Q: What does r²SCAN+rVV10 give for Cs2LiAlP2 (Ibam)?
A: The total magnetic moment per atom is 0.00 μ_B/atom.

Q: What does r²SCAN+rVV10 give for LaBi2O4I (P4/mmm)?
A: The total magnetic moment per atom is 0.00 μ_B/atom.

Task: estimate the r²SCAN+rVV10 result for MgAs (F-43m) (remark: the magnetic order is undecided).
Answer: total magnetic moment per atom 0.20 μ_B/atom

Task: estimate the r²SCAN result for orthorhombic WCrCo2B2 (Pmn2_1, #31).
Answer: total magnetic moment per atom 0.00 μ_B/atom

Q: What does r²SCAN give for Ni6SiTe2 (I4mm) (remark: the magnetic order is undecided)?
A: The total magnetic moment per atom is 0.02 μ_B/atom.

Task: estimate the r²SCAN result for orthorhombic silica (Pna2_1, #33).
Answer: total magnetic moment per atom 0.00 μ_B/atom

Task: estimate the r²SCAN result for cubic Cs3InF6 (Fm-3m, #225).
Answer: total magnetic moment per atom 0.00 μ_B/atom

Task: estimate the r²SCAN+rVV10 result for tetragonal FrLi(N3)2 (I-42d, #122).
Answer: total magnetic moment per atom 0.00 μ_B/atom

Q: What does r²SCAN give for cubic ThAu2Tl (Fm-3m, #225)?
A: The total magnetic moment per atom is 0.00 μ_B/atom.

Task: estimate the r²SCAN result for cubic VOs (Pm-3m, #221).
Answer: total magnetic moment per atom 0.37 μ_B/atom

Task: estimate the r²SCAN+rVV10 result for orthorhombic ordered Hg0.5Cd0.5Te (Ibam, #72).
Answer: total magnetic moment per atom 0.00 μ_B/atom

Task: estimate the r²SCAN+rVV10 result for NbBO4 (I41/amd).
Answer: total magnetic moment per atom 0.00 μ_B/atom

Q: What does r²SCAN give for trigonal CsTiOF3 (P31m, #157)?
A: The total magnetic moment per atom is 0.00 μ_B/atom.

Task: estimate the r²SCAN result for orthorhombic Sr3Tl5 (Cmcm, #63).
Answer: total magnetic moment per atom 0.00 μ_B/atom

Task: estimate the r²SCAN result for MgTaNbO6 (P21/c).
Answer: total magnetic moment per atom 0.00 μ_B/atom

Q: What does r²SCAN give for tetragonal Zr4Ru3Os (I4/mmm, #139)?
A: The total magnetic moment per atom is 0.00 μ_B/atom.

Q: What does r²SCAN give for trigonal CaY2H4O2 (P-3m1, #164)?
A: The total magnetic moment per atom is 0.00 μ_B/atom.

Task: estimate the r²SCAN result for PbYCuSe2S (Cmcm).
Answer: total magnetic moment per atom 0.00 μ_B/atom

Q: What does r²SCAN give for orthorhombic KCa4(BO3)3 (Ama2, #40)?
A: The total magnetic moment per atom is 0.00 μ_B/atom.

Task: estimate the r²SCAN result for hexagonal Sc2ReC3 (P6_3/mmc, #194) (remark: the magnetic order is undecided).
Answer: total magnetic moment per atom 0.10 μ_B/atom

Task: estimate the r²SCAN+rVV10 result for beta-GaS (P63/mmc).
Answer: total magnetic moment per atom 0.00 μ_B/atom

Task: estimate the r²SCAN result for Ti2CuN (P63/mmc).
Answer: total magnetic moment per atom 0.00 μ_B/atom

Q: What does r²SCAN give for RuIr (P-6m2)?
A: The total magnetic moment per atom is 0.00 μ_B/atom.

Task: estimate the r²SCAN+rVV10 result for tetragonal CsPdPSe4 (I4/mcm, #140).
Answer: total magnetic moment per atom 0.00 μ_B/atom